DFT results

LC-ωPBE-D3(BJ)/SMD//B3LYP-D4 gives the breaking of the silicon-silicon bond in Si(OH)3-SiH2OH (a molecular model of silicon) by liquid water (3 further explicit waters, in pure water, associative path) (remark: this method missed its lab check) a free energy of the product complex with respect to the isolated reactants at 25 °C of -103.2 kJ mol⁻¹.
PBE0-D3(BJ)/SMD//B3LYP-D4 gives the aqueous cleavage of the Ga-O bond of Ga(OH)2(H2O)-OIn(OH)2(H2O) (a cluster model of an oxide of In, Ga, Zn or Sn, such as IGZO or ITO) by oxalic acid (3 further explicit waters, etchant at 1 mol/L, a path on which the metal first binds the new group) (remark: this method missed its lab check; includes the metal's uptake of water; the metal may hold too few waters; forms with a further bridge, which can be much lower, were left out) a free energy of the product complex with respect to the isolated reactants at 25 °C of -31.8 kJ mol⁻¹.
ωB97M-V/SMD//B3LYP-D4 predicts that Si-N bond breaking by aqueous NH4⁺/HF2⁻ etchant in the Si nitride model cluster Si(NH2)2F-NHSiH3 (3 further explicit waters, etchant at 1 mol/L, its parts already together, associative path) (remark: this method missed its lab check) has a free energy of the product complex with respect to the isolated reactants at 25 °C of -105.9 kJ mol⁻¹.
LC-ωPBE-D3(BJ)/SMD//B3LYP-D4 gives the aqueous cleavage of the W-O bond of WO2(OH)-OWO2OH (a cluster model of WO3) by Cl⁻ (3 further explicit waters, etchant at 1 mol/L, a path on which the metal first binds the new group) (remark: this method missed its lab check; includes the metal's uptake of water; the metal may hold too few waters; forms with a further bridge, which can be much lower, were left out) a free energy of the product complex with respect to the isolated reactants at 25 °C of 0.7 kJ mol⁻¹.
ωB97M-V/SMD//B3LYP-D4 predicts that the aqueous B(OH)2-NHSiH3 + HF reaction (B–N cleavage, SiBN cluster model) (3 further explicit waters, etchant at 1 mol/L, associative path) (remark: this method missed its lab check) has a free energy of the product complex with respect to the isolated reactants at 25 °C of -3.6 kJ mol⁻¹.
ωB97M-V/SMD//B3LYP-D4 gives the breaking of the germanium-germanium bond in GeH2(OH)-GeH3 (a molecular model of germanium) by the OH⁻ ion in water (3 further explicit waters, etchant at 1 mol/L, associative path) (remark: this method missed its lab check) a free energy of the product complex with respect to the isolated reactants at 25 °C of 13.0 kJ mol⁻¹.
ωB97M-V/C-PCM//B3LYP-D4 predicts that the HF-induced splitting of the Si–N bond in a water-solvated silicon nitride cluster (Si(NH2)(OH)2-NHSiH3) (3 further explicit waters, etchant at 1 mol/L, associative path) (remark: this method missed its lab check) has a free energy of the product complex with respect to the isolated reactants at 25 °C of -71.4 kJ mol⁻¹.
LC-ωPBE-D3(BJ)/SMD//B3LYP-D4 predicts that the aqueous cleavage of the Si-Si bond of Si(OH)3-SiH3 (a cluster model of silicon) by F⁻ with NH4⁺ (3 further explicit waters, etchant at 1 mol/L, its parts already together, associative path) (remark: this method missed its lab check) has a free energy of the product complex with respect to the isolated reactants at 25 °C of -77.5 kJ mol⁻¹.
ωB97M-V/C-PCM//B3LYP-D4 gives the aqueous cleavage of the In-O bond of In(OH)2(H2O)-OGa(OH)2(H2O) (a cluster model of an oxide of In, Ga, Zn or Sn, such as IGZO or ITO) by HF2⁻ (3 further explicit waters, etchant at 1 mol/L, a path on which the metal first binds the new group) (remark: this method missed its lab check; includes the metal's uptake of water; the metal may hold too few waters; forms with a further bridge, which can be much lower, were left out) a free energy of the product complex with respect to the isolated reactants at 25 °C of -55.1 kJ mol⁻¹.
r2SCAN-D4/SMD//B3LYP-D4 predicts that the scission by aqueous HF2⁻ of the Sn–N bond in a Sn(OH)3-NHSn(OH)3 cluster modeling the oxidized surface of tin nitride (3 further explicit waters, etchant at 1 mol/L, a path on which the metal first binds the new group) (remark: this method missed its lab check; includes the metal's uptake of water; the metal may hold too few waters; forms with a further bridge, which can be much lower, were left out) has a free energy of the product complex with respect to the isolated reactants at 25 °C of -148.6 kJ mol⁻¹.
PBE0-D3(BJ)/SMD//B3LYP-D4 predicts that the aqueous cleavage of the Si-O bond of Si(CH2Cl)(OH)2-OSiH3 (a cluster model of a low-k film or a silane's monolayer) by HF with H3O⁺ (3 further explicit waters, etchant at 1 mol/L, its parts already together, associative path) (remark: this method missed its lab check) has a free energy of the product complex with respect to the isolated reactants at 25 °C of 10.8 kJ mol⁻¹.
r2SCAN-D4/SMD//B3LYP-D4 gives the H3PO4-promoted hydrolytic cleavage of the Si(OH)2-NH bond (Si–N) in cyclic Si(OH)2NH(SiH2NH)3 (a cluster model for silicon nitride) in water (3 further explicit waters, etchant at 1 mol/L, associative path) (remark: this method missed its lab check) a free energy of the product complex with respect to the isolated reactants at 25 °C of -27.3 kJ mol⁻¹.